Computed values

With r2SCAN+rVV10//rev-vdW-DF2, we obtain for conversion of adsorbed Mo((CH₃)₃CN)2(N(CH₃)₂)2 into Mo((CH₃)₃CN)2(CH₃NCH₂)(N(CH₃)₂)* plus adsorbed H on Mo(110), CN precoverage 4.6 nm⁻² (lateral cell area: 1.75 nm²) (remark: the same calculation in rev-vdW-DF2 missed its lab check on clean surfaces' barriers; the layer rearranges into a higher form than its reference, and a lower one may exist; the surface itself rearranges) a reverse activation barrier from the separately adsorbed products of 1.22 eV. With r2SCAN+rVV10, we obtain for perovskite SrTiO3 with 1 Bi for Sr and 1 Na for Sr in 8 formula units (lowest arrangement found, stress-free, space group P1, pseudocubic axes a ≤ b ≤ c) (remark: this method missed its lab check; functionals give different space groups; the cell is polar, so this may be a frozen ferroelectric's response; its force constants are noisier than usual; omits the quantum motion that keeps real SrTiO3 non-polar) a soft-mode frequency along a of 36 cm-1, a soft-mode frequency along b of 25 cm-1, a soft-mode frequency along c of 54 cm-1, a soft-mode share of the ionic permittivity along a of 0.14, a soft-mode share of the ionic permittivity along b of 0.79 and a soft-mode share of the ionic permittivity along c of 0.33. With r2SCAN+rVV10, we obtain for the reaction Si-O + H2S → Si-SH + H-O of one molecule with one Si-O bond in porous organosilicate glass (SiCOH) with two methyl groups to three Si (modelled as Si27C18O45H54) (at the bond with the lowest transition state found) (remark: barely checked against measurements; the glass is a bond-switching model; probably about 0.2 eV too low, to judge by coupled cluster on molecules) an activation barrier (from the molecule's lowest state beside the bond) of 1.81 eV. Calculations on the gas-phase ligand exchange Mo((CH3)3CN)2(N(CH3)2)2 + Al(CH3)3 → Mo((CH3)3CN)2(N(CH3)2)(CH3) + Al(N(CH3)2)(CH3)2 with PBE0-D3(BJ)//ωB97X-D3(BJ) (remark: not checked against measurements) yield a reaction enthalpy at 298 K of -20.6 kJ/mol. With r2SCAN+rVV10 on rev-vdW-DF2 geometries, we obtain for an ordered monolayer of the amine C10H6F17N (R-NH2 → RNH2*, R = 1H,1H,2H,2H-perfluorodecyl) on bare rutile SnO2(110) (1.86 molecules per nm², 2 per cell) (remark: not checked against measurements; sensitive to the slab's thickness) a reaction energy per molecule (from the uncoated surface and the gas, negative if favourable) of -2.90 eV. Calculations on the reactant-side complex (gas-phase protolysis, Ta(CH₃O)₂(NH₂)₃ + NH₃ → Ta(CH₃O)(NH₂)₄ + CH₃OH) (calculated as a singlet) with ωB97X-D3(BJ) yield an entropy at 298 K and 1 bar relative to the separated reactants of -144.1 J/(mol K) and a total Hirshfeld charge on the first reactant's atoms of -0.24 e. Calculations on the protonolysis reaction TaHF₄(g) + H₂(g) → TaH₂F₃(g) + HF(g) with PBE0-D3(BJ)//ωB97X-D3(BJ) (remark: the same calculation in ωB97M-V missed its lab check on transition metals' reaction enthalpies) yield a reaction enthalpy at 298 K of 168.6 kJ/mol. With r2SCAN+rVV10 on rev-vdW-DF2 geometries, we obtain for an ordered monolayer of the phosphonic acid C12H27O3P (R-PO(OH)2 → RPO3* + H2, R = dodecyl) on clean aluminum (111) surface (packing density 4.15 molecules/nm², 2 per supercell) (remark: not checked against measurements; a thicker slab binds a little more weakly) a reaction energy per molecule (from the uncoated surface and the gas, negative if favourable) of -4.26 eV. In the lab, Pt (Fm-3m) shows a mean surface energy of 2.28 J/m² (polycrystal). With RPBE on rescaled PBEsol geometries, we obtain for the (701) surface of Pt (Fm-3m) (unreconstructed, vicinal to (100)) (remark: not checked against measurements) a surface energy of 1.63 J/m². With DD-r2SCAN, we obtain for Fe on Ga's site next to interstitial H in beta-Ga2O3 (C2/m) (in its lowest form at each charge) (remark: the pair may not be bound; the supercell may bias an open shell's anisotropy; not checked against measurements) a lowest principal value of the elastic dipole (positive if it expands the crystal) (charge +2, Fermi level at the valence band top) of -0.9 eV, a middle principal value of the elastic dipole (positive if it expands the crystal) (charge +2, Fermi level at the valence band top) of 4.2 eV and a highest principal value of the elastic dipole (positive if it expands the crystal) (charge +2, Fermi level at the valence band top) of 5.4 eV. With binary-encounter-Bethe (BEB) theory on G0W0 levels//ωB97X-D3(BJ), we obtain for gaseous GeCl2(NMe2)2 (name: dichlorobis(dimethylamino)germane) (remark: not checked against measurements) an electron energy at the peak of the ionization cross section of 72 eV. With ωB97M-V//ωB97X-D3(BJ), we obtain for the gas-phase dissociation Si(NMe2)(OH)⁺ → Si(OH) + NMe2⁺ (rearranged) (remark: not checked against measurements) a dissociation energy at 0 K of 1.49 eV. With rev-vdW-DF2, we obtain for IrCl(CO)₃ adsorbed on Si-terminated IrSi(011) (axes b < a < c) with 7.6 Si per nm² adsorbed beforehand (lateral cell area: 1.57 nm²) (remark: this method missed its lab check on clean surfaces; an adsorbed state may be short-lived; it may split as it lands) an adsorption energy (negative if bound) of -2.90 eV and a change in adsorption energy from the clean surface (positive if weaker) of 0.06 eV. Calculations on HCl adsorbed on Si-terminated Mo3Si(110) precovered with 8.9 C per nm² (1.35 nm² cell) with rev-vdW-DF2 (remark: the surface itself rearranges; may include a further rebuilding of the surface) yield a Cl-H bond length within the adsorbate of 1.32 Å. With LAK on r2SCAN geometries, we obtain for an O atom (bonded to 1 Ga and 2 Zn; to 1 In, 1 Ga and 2 Zn without the defect; 2.99 Å from the defect) at an O vacancy holding one H (charge +1; as H on metal; the missing O was bonded to 3 In and 1 Zn; nearest metals In at 1.8 Å, Zn at 2.0 Å, In at 2.2 Å, Ga at 3.5 Å and Zn at 3.7 Å) in amorphous In-Ga-Zn-O (In:Ga:Zn = 2:1:2) (remark: such values missed their lab check; a learned potential made the glass; includes a lasting rearrangement of the glass; the sign means little, as η is near 1) a quadrupole coupling C_Q of ¹⁷O of -2.10 MHz. With r2SCAN+rVV10//rev-vdW-DF2, we obtain for SiH₂I₂* on PF₃-precovered Ni-terminated δ-Ni₂Si(100) (cell axes ordered b < a < c, 2.9 PF₃ per nm²) (lateral cell area: 1.05 nm²) (remark: the same calculation in rev-vdW-DF2 missed its lab check on clean surfaces; the layer rearranges into a higher form than its reference, and a lower one may exist; a pose with a barely broken bond is lower; an adsorbate has partly split; an adsorbed state may be short-lived; it may split as it lands) an adsorption energy (negative if bound) of -2.43 eV and a change in adsorption energy from the clean surface (positive if weaker) of 0.42 eV. With r²SCAN, we obtain for a Ga atom (neighbours O at 1.82, 1.85, 1.85 and 1.87 Å; nearest metal Ga at 3.06 Å) in amorphous In-Ga-Zn-O (In:Ga:Zn = 1:1:2) (quenched structure 7, no defects) (remark: not checked against measurements; a learned potential made the glass) an initial-state Ga 1s binding-energy shift (relative to its element's mean in the defect-free film) of -0.01 eV. Calculations on an O atom (neighbours In at 2.05 Å (which has 6 O), In at 2.10 Å (5 O), In at 2.10 Å (5 O); 2.07 Å from the defect) at an O vacancy (charge +2; the missing O was bonded to 3 In; nearest metals In at 1.8 Å, In at 2.4 Å, In at 2.5 Å, In at 3.2 Å and In at 3.3 Å) in amorphous In-Ga-Zn-O (In:Ga:Zn = 10:1:1) with r2SCAN with a full core hole (remark: such values missed their lab check; a learned potential made the glass) yield a shift of the onset of the O K-edge absorption (relative to the same atom without the defect) of -0.31 eV and a shift of the centroid of the O K-edge absorption (relative to the same atom without the defect) of 0.74 eV. Calculations on an O atom (in C2CoNO3; bonded to N) of the adsorbed product of the step Co(CO)3(NO) → Co(CO)2(NO)* + CO on hydroxylated monoclinic HfO₂(1̄11) surface (2.3 terminal OH/nm², 2.3 bridging OH/nm²) (adsorbed at an areal density of 0.76/nm²) with HSE06 ΔSCF on r2SCAN+rVV10 geometries (remark: not checked against measurements; the product may have lower forms; less sure, as electrons probably drifted into a level that the hole pulls down) yield a core-level O 1s binding-energy shift (relative to O bonded to N in gaseous Co(CO)3(NO)) of -1.93 eV. With r2SCAN+rVV10, we obtain for the 180° domain wall parallel to (112̄0) in Zn₀.₈₃₃Be₀.₁₆₇O (wurtzite, P6_3mc) (inversion domain boundary of armchair type, one random atomic arrangement on 240 sites, no configurational averaging) a mean bond length of Zn (inside a domain) of 1.961 Å, a mean bond length of Be (inside a domain) of 1.701 Å, a mean bond length of Zn (at the wall) of 1.959 Å and a mean bond length of Be (at the wall) of 1.698 Å. Calculations on the third transition state in the aqueous cleavage of the Si-O bond of SiF-O at a corner of the prism Si6O9, on the edge between its two triangles, whose other corners bear H (a cluster model of SiO2) by water (helped by H3PO4) (3 further explicit waters, etchant at 1 mol/L, associative path; at this point: Si-O breaks and 2 H transfers) with B3LYP-D4/C-PCM yield a Si-O distance (bond to the leaving group) of 1.963 Å and a magnitude of the imaginary frequency of 686 cm-1. With GGA-PBEsol, we obtain for atomic O_ads on the (110) face of RuAl (#221) (unreconstructed, with the step along [1-11], on the vicinal (5 4 -1) surface with terraces 10.9 Å wide, one O per 10.3 Å of step, with O at the step, bonded to 1 Al of the step's foot, 1 Ru of the terrace, 1 Ru of the step's foot and 1 Ru of the step's edge) a height above the unrelaxed step edge of -0.88 Å, an offset from the unrelaxed step edge towards the lower terrace of 1.96 Å and a shortest O-Al distance of 1.87 Å. With optB86b-vdW on r2SCAN geometries, we obtain for La migration by the vacancy mechanism in Ti2AlN (P63/mmc) (on Al's site, paired with a vacancy of Al) (remark: the same calculation in r2SCAN missed its lab check; diffusion in real samples may be far faster) an activation energy of diffusion with equilibrium vacancies (against bulk Al) of 3.23 eV. Calculations on H₂O adsorbed on the (111) surface of Rh precovered with 2.5 Me-amd per nm² (1.57 nm² cell, Me-amd: N,N'-dimethylacetamidinate) with rev-vdW-DF2 (remark: this method missed its lab check on clean surfaces; the clean surface's cell may differ in width; it binds differently on the clean surface) yield a change in adsorption energy from the clean surface (positive if weaker) of -0.07 eV. Calculations on one H2O molecule in As₂Se₃ in the amorphous state (min.-energy site, 1 cell, d(center–nearest atom) = 3.11 Å in pristine glass, min. contact d(H···Se) = 2.57 Å) with PBE0-D3(BJ) on r2SCAN+rVV10 geometries (remark: not checked against measurements; a learned potential made the glass) yield a solution energy (from the free gas, negative if bound) of -0.60 eV. With rev-vdW-DF2//r2SCAN+rVV10, we obtain for the etch step (*Ge)2GeF2 + HCl(g) → (*Ge)GeClF2 + *GeH (HCl breaking the Ge-Ge back bond; once the site has reacted with 1 HF) on H/Ge(111) at a coverage of one H on every top-layer Ge atom (1.25 nm² slab model) (remark: not checked against measurements) an adsorption energy before reaction (negative if bound) of -0.30 eV and a reaction energy (from the separated reactants to the product) of -0.11 eV. Calculations on the nonpolar orthorhombic Pbcn polymorph of HfO₂ at cation fractions of 6.25% Si and 6.25% Ti (zero stress, one Hf₂₈Si₂Ti₂O₆₄ special quasirandom structure (SQS)) with r2SCAN+rVV10 yield an effective coordination number of O of 2.8 and a mean bond length of O of 2.040 Å. With r2SCAN molecular dynamics, we obtain for the nitrogen recoil atom in Si₂N₂O (sinoite-type, c < b < a setting, 3-coordinated by Si, 200-atom cell, T = 0 K, PKA aimed ~3° off a bond axis, towards the bonded neighbour, 3° from the closest bond direction, 167° from c, passing 0.1 Å from the Si atom 1.7 Å ahead) a greatest kinetic energy of any other atom (after a recoil of 11.9 eV) of 6.0 eV, a greatest kinetic energy of any other atom (after a recoil of 14.3 eV) of 7.6 eV, a greatest kinetic energy of any other atom (after a recoil of 17.2 eV) of 9.5 eV, a greatest kinetic energy of any other atom (after a recoil of 20.6 eV) of 11.9 eV, a greatest kinetic energy of any other atom (after a recoil of 24.8 eV) of 14.8 eV and a greatest kinetic energy of any other atom (after a recoil of 29.7 eV) of 18.4 eV. Calculations on a Zn atom (bonded to 4 O at 1.91 to 2.02 Å) in amorphous ternary oxide containing gallium and zinc in a mole ratio of 2 to 1 (quenched structure 6, no defects) with HSE06 on r2SCAN geometries (remark: such values missed their lab check; a learned potential made the glass) yield a quadrupole coupling C_Q of ⁶⁷Zn of -15.4 MHz. With DD-PBE0 on HSE06 geometries, we obtain for Ta_Si in 4H-SiC (4H polytype, charge 0, spin 1/2, on the quasi-cubic site of Si, about C1 symmetry, nucleus: Si with 4 C at 1.85 to 1.89 Å, 3.15 Å from the atom with the most spin, mean of 2 alike) (remark: not fully relaxed; the isotropic part lacks core polarization) an isotropic ²⁹Si hyperfine coupling a of -57.1 MHz and an axial ²⁹Si hyperfine coupling b (A∥ = a + 2b) of -2.64 MHz. With G0W0@ωB97X-D3(BJ)//ωB97X-D3(BJ), we obtain for gaseous WPhF5 (name: pentafluoro(phenyl)tungsten) (remark: not checked against measurements) a binding energy of occupied level 1 (counted from the highest, with levels of like energy grouped) of 9.8 eV, a binding energy of occupied level 2 (counted from the highest, with levels of like energy grouped) of 9.8 eV, a binding energy of occupied level 3 (counted from the highest, with levels of like energy grouped) of 11.3 eV, a binding energy of occupied level 4 (counted from the highest, with levels of like energy grouped) of 12.8 eV, a binding energy of occupied level 5 (counted from the highest, with levels of like energy grouped) of 13.2 eV and a binding energy of occupied level 6 (counted from the highest, with levels of like energy grouped) of 13.8 eV. With LAK ΔSCF on r2SCAN geometries, we obtain for an O atom (of a hydroxyl; neighbours Zn at 1.99 Å (which has 4 O), Ga at 2.04 Å (5 O), Zn at 2.17 Å (4 O); H at 0.983 Å; 0.98 Å from the defect) at an O vacancy holding two H (charge +2; as one H on metal and a hydroxyl; the missing O was bonded to 1 In, 1 Ga and 1 Zn; nearest metals Ga at 2.1 Å, Zn at 2.2 Å, In at 2.7 Å, Ga at 2.8 Å and Zn at 3.1 Å) in amorphous In-Ga-Zn oxide (In:Ga:Zn = 1:4:1) (remark: a learned potential made the glass; without the cell's charged background, about 0.2 eV higher per unit of positive charge) a core-level O 1s binding-energy shift (relative to its element's mean in the defect-free film) of 1.88 eV.